Hf2Ge (space group P-62m) was studied in r2SCAN meta-GGA, where its product of resistivity and electron mean free path along the least favourable axis equals 64.3 ×10⁻¹⁶ Ω m².

Within r2SCAN meta-GGA, orthorhombic BaMgPd2In4 (space group Amm2, #38) is found to have a product of resistivity and electron mean free path along the least favourable axis of 30.2 ×10⁻¹⁶ Ω m².

MgHfTi (space group Cmcm) was studied in r2SCAN meta-GGA, where its product of resistivity and electron mean free path along the least favourable axis equals 24.6 ×10⁻¹⁶ Ω m².

orthorhombic Sc2RhSi (space group Amm2, #38) was studied in r2SCAN meta-GGA, where its product of resistivity and electron mean free path along the least favourable axis equals 26.8 ×10⁻¹⁶ Ω m².

Within r²SCAN+rVV10, triclinic ordered AgTe0.5Se0.5 (space group P1, #1) is found to have a product of resistivity and electron mean free path along the least favourable axis of 50.1 ×10⁻¹⁶ Ω m².

orthorhombic Mg6Ag5Ga (space group Cmmm, #65) was studied in r2SCAN meta-GGA, where its product of resistivity and electron mean free path along the least favourable axis equals 14.4 ×10⁻¹⁶ Ω m².

Within r2SCAN meta-GGA, monoclinic Sc2Rh4Ga3 (space group C2/m, #12) is found to have a product of resistivity and electron mean free path along the least favourable axis of 25.3 ×10⁻¹⁶ Ω m².

Within r²SCAN+rVV10, monoclinic Ag2BiAsTe4 (space group P2/m, #10) is found to have a product of resistivity and electron mean free path along the least favourable axis of 64.4 ×10⁻¹⁶ Ω m².

orthorhombic ScMoB2 (space group Amm2, #38) was studied in r2SCAN meta-GGA, where its product of resistivity and electron mean free path along the least favourable axis equals 38.4 ×10⁻¹⁶ Ω m².

Within r2SCAN meta-GGA, hexagonal Nb4ZnGaC2 (space group P-6m2, #187) is found to have a product of resistivity and electron mean free path along the least favourable axis of 58.8 ×10⁻¹⁶ Ω m².

orthorhombic Ba3Ga2Al3 (space group Cmcm, #63) was studied in r2SCAN meta-GGA, where its product of resistivity and electron mean free path along the least favourable axis equals 71.9 ×10⁻¹⁶ Ω m².

Within r2SCAN meta-GGA, orthorhombic La4Rh3Au (space group Pmm2, #25) is found to have a product of resistivity and electron mean free path along the least favourable axis of 22.5 ×10⁻¹⁶ Ω m².

orthorhombic SrNi5P2 (space group Immm, #71) was studied in r2SCAN meta-GGA, where its product of resistivity and electron mean free path along the least favourable axis equals 22.5 ×10⁻¹⁶ Ω m² and its transport spin polarization equals 9 %.

Ba2AgAu6Ga (space group R-3m) was studied in r2SCAN meta-GGA, where its product of resistivity and electron mean free path along the least favourable axis equals 39.9 ×10⁻¹⁶ Ω m².

monoclinic MgPd3Sn (space group C2/c, #15) was studied in r2SCAN meta-GGA, where its product of resistivity and electron mean free path along the least favourable axis equals 20.8 ×10⁻¹⁶ Ω m².

Within r2SCAN meta-GGA, tetragonal YTiTaIr2 (space group I-4m2, #119) is found to have a product of resistivity and electron mean free path along the least favourable axis of 19.0 ×10⁻¹⁶ Ω m².